DFT results

Within HSE06, the (10-3) surface of MnAl2(PO4)2(OH)2·8H2O [P-1] (ending in 2 O over O2H6, from the bulk band edges) is found to have an ionisation energy of 6.93 eV.
Within r²SCAN, a (001) slab of CaP4 [P2_1/c] (top layer Ca, then P, from the bulk band edges) is found to have an ionisation energy of 3.83 eV.
Within CCSD(T) embedded in RPA+, O vacancy diffusion in polar orthorhombic HfO2 (charge state +2) (remark: not checked against measurements) is found to have a hopping barrier ΔE_mig (single hop, 3rd shortest distance, d = 2.65 Å) of 0.78 eV.
Within r2SCAN+rVV10 with HSE06 band edges, V(Se) in Ca2SiSe4 [Pnma] (Wyckoff position 8d at (0.17, 0.54, 0.26), chemical potential limit that minimizes the defect formation energy) (remark: further charges may be stable) is found to have a formation energy at the VBM for charge state +2 of -0.01 eV, a formation energy at the VBM for charge state +1 of 1.01 eV and a formation energy at the VBM for charge state 0 of 2.31 eV.
Within r²SCAN, a (001) slab of Ga3Ru [P4_2/mnm] (top layer half a plane of Ga, then RuGa, from the bulk band edges) is found to have an ionisation energy of 4.51 eV.
A (100) slab of Al2ZrSc [P4/mmm] (top layer half a plane of Al, then ScZr) was studied in r²SCAN, where its outward shift δz of outer Al atoms with respect to mid-slab equals -0.21 Å.
The (10-1) surface of CaP7 [P21/c] (ending in Ca over 2 P, from the bulk band edges) was studied in HSE06, where its ionisation energy equals 4.65 eV.
Within r²SCAN, a (100) slab of NiYb [Pnma] (top layer Yb, then Ni) is found to have an outward shift δz of outer Yb atoms with respect to mid-slab of -0.09 Å.